Computed values

According to PBEsol, the (100) surface of PtSbSe (Pmn21) (10.2 Å film) has a work function of 4.77 eV. At the AM05 level, Au2Ta3 (I4/mmm) shows a density of states within about 0.4 eV of the Fermi level of 0.591 states/eV per atom. According to r2SCAN, the (10-10) surface of ZrNiAl (P-62m) (17.8 Å film) has a density of states within about 0.2 eV of the Fermi level of 0.570 states/eV per atom. At the HSE06 level, Sn7Y3 (Cmmm) (remark: doubtful: it includes the strain energy of another functional's geometry) shows a formation energy of -0.59 eV/atom.